First-principles data

## VTi3Si3Ge (space group Pm, No. 6), in the ZrTi3Si3Ge lattice
PBEsol results
density of states within about 0.2 eV of the Fermi level: 0.590 states/eV per atom

## AlB2-type titanium diboride (space group P6/mmm, No. 191)
SCAN results
density of states within about 0.2 eV of the Fermi level: 0.124 states/eV per atom

## KYHf2Te6 (space group Amm2, No. 38)
WC results
density of states within about 0.2 eV of the Fermi level: 0.201 states/eV per atom

## Ti2NbTa2C5 (space group C2/m, No. 12)
PBE results
density of states within about 0.2 eV of the Fermi level: 0.333 states/eV per atom

## ordered TaW0.5Mo0.5P2 (space group P3m1, No. 156)
r2SCAN results
density of states within about 0.2 eV of the Fermi level: 0.408 states/eV per atom

## CuGaTe2 (copper gallium telluride) (space group C2/m, No. 12), in the CuInTe2 lattice
rSCAN results
density of states within about 0.2 eV of the Fermi level: 0.677 states/eV per atom
mean Fermi velocity: 5.700 10⁵ m/s

## Nb2CAs MAX phase (space group P63/mmc), +1.2% biaxial strain in the (0001) plane
r²SCAN+rVV10 results
density of states within about 0.2 eV of the Fermi level: 0.316 states/eV per atom

## FeBNP (space group P-6m2, No. 187)
LDA results
remark: not the ground state
density of states within about 0.2 eV of the Fermi level: 0.603 states/eV per atom
mean Fermi velocity: 2.788 10⁵ m/s
spin polarisation near the Fermi level: 36.61 %
largest spin moment on one atom: 1.032 μB

## Li2InSn (space group P63/mmc, No. 194), pressurized to 2 GPa
LDA results
density of states within about 0.2 eV of the Fermi level: 0.516 states/eV per atom

## delta-hafnium mononitride
LDA+SOC results
density of states within about 0.2 eV of the Fermi level: 0.309 states/eV per atom
mean Fermi velocity: 10.55 10⁵ m/s

## La2FeAlO6 (space group P4/mmm, No. 123)
r2SCAN results
density of states within about 0.2 eV of the Fermi level: 0.232 states/eV per atom
spin polarisation near the Fermi level: -52.59 %

## CoNiGeSi (space group Pmm2), -2% biaxial strain in the (100) plane
PBEsol results
remark: doubtful: the average over energy may be far from the value at the Fermi level itself, and can even change the other way
density of states within about 0.2 eV of the Fermi level: 0.554 states/eV per atom

## Ni2Ge (dinickel germanide) (space group P63/mmc, No. 194)
PBE results
density of states within about 0.2 eV of the Fermi level: 0.638 states/eV per atom

## RhAl3Cu2 (space group P4mm, No. 99), pressurized to 1.5 GPa
PBEsol results
density of states within about 0.2 eV of the Fermi level: 0.366 states/eV per atom

## Zr3Co3Ge2Si (space group P-6, No. 174), in the Ti3Co3Ge2Si lattice
RPBE results
density of states within about 0.2 eV of the Fermi level: 0.626 states/eV per atom

## MnCoPd (space group P3m1, No. 156)
PBEsol results
density of states within about 0.2 eV of the Fermi level: 1.475 states/eV per atom
mean Fermi velocity: 2.200 10⁵ m/s
spin polarisation near the Fermi level: -20.29 %
largest spin moment on one atom: 3.228 μB

## SnHgSe2 (space group P-6m2)
rev-vdW-DF2 results
density of states within about 0.2 eV of the Fermi level: 0.194 states/eV per atom

## ordered Hf0.4Zr0.2Ti0.4N (space group I4/mmm, No. 139), under biaxial strain of +1.5% in the (001) plane
PBE results
density of states within about 0.2 eV of the Fermi level: 0.418 states/eV per atom

## CaCu5-type YCo5, -1.5% (0001) biaxial strain, out-of-plane dimension fixed
PBEsol results
density of states within about 0.2 eV of the Fermi level: 1.549 states/eV per atom
spin polarisation near the Fermi level: -73.01 %
largest spin moment on one atom: 1.425 μB
energy relative to the unstrained cell: 6.973 meV/atom
mean in-plane stress, positive in tension: -5.949 GPa
experiment: unstrained YCo5 (CaCu5 type, P6/mmm): ordered moment 1.74 μB (for Co, neutron diffraction)

## Li2AgNbO4 (space group P-6m2, No. 187), pressurized to 12 GPa
rSCAN results
density of states within about 0.2 eV of the Fermi level: 0.172 states/eV per atom

## TiWCr2C2 (space group P4mm), -0.75% uniaxial strain along [110]
PBEsol results
density of states within about 0.2 eV of the Fermi level: 0.604 states/eV per atom
energy relative to the unstrained cell: 1.168 meV/atom
uniaxial stress, positive in tension: -4.482 GPa

## LiCu (space group R-3m, No. 166)
PBEsol results
density of states within about 0.2 eV of the Fermi level: 0.339 states/eV per atom
mean Fermi velocity: 8.883 10⁵ m/s

## Pt3NiGe2Si2 (space group Pm, No. 6), [010] axis strained by +3.6%, remaining dimensions unchanged
PBE results
density of states within about 0.2 eV of the Fermi level: 0.304 states/eV per atom
uniaxial stress, positive in tension: 7.101 GPa

## TaWO4 (space group P-6m2, No. 187), under biaxial strain of +1.5% in the (0001) plane
rVV10 results
density of states within about 0.2 eV of the Fermi level: 0.498 states/eV per atom
mean in-plane stress, positive in tension: 8.521 GPa

## PbCoSO (space group Cmcm)
RPBE results
density of states within about 0.2 eV of the Fermi level: 0.414 states/eV per atom
spin polarisation near the Fermi level: -94.53 %
largest spin moment on one atom: 2.330 μB

## TaAgCo2 (space group P4/mmm, No. 123)
r2SCAN results
remark: doubtful
density of states within about 0.2 eV of the Fermi level: 0.153 states/eV per atom

## LaPt (space group Cmcm)
r2SCAN results
density of states within about 0.2 eV of the Fermi level: 0.713 states/eV per atom
mean Fermi velocity: 5.619 10⁵ m/s

## BaAl2PbO6 (space group P4/mmm, No. 123)
PW91 results
density of states within about 0.2 eV of the Fermi level: 0.704 states/eV per atom

## HfCrC2 (space group P4/mmm)
PBE results
remark: not the ground state; doubtful: the cell isn't fully relaxed
density of states within about 0.2 eV of the Fermi level: 0.895 states/eV per atom
mean Fermi velocity: 2.868 10⁵ m/s
largest spin moment on one atom: 0.000 μB

## AgInP2C2 (space group P-3m1), at 3 GPa
PBEsol results
density of states within about 0.2 eV of the Fermi level: 0.206 states/eV per atom

## CoCu2Al (space group R-3m, No. 166)
PBEsol results
density of states within about 0.2 eV of the Fermi level: 0.643 states/eV per atom
mean Fermi velocity: 3.633 10⁵ m/s
spin polarisation near the Fermi level: -47.83 %
largest spin moment on one atom: 1.642 μB
Drude plasma energy (mean over directions): 5.811 eV
Drude plasma energy (in the basal plane): 5.970 eV

## Ru3NiCuAl3 (space group Amm2), +1% biaxial strain in the (001) plane
PBEsol results
density of states within about 0.2 eV of the Fermi level: 0.951 states/eV per atom
energy relative to the unstrained cell: 3.178 meV/atom
mean in-plane stress, positive in tension: 3.856 GPa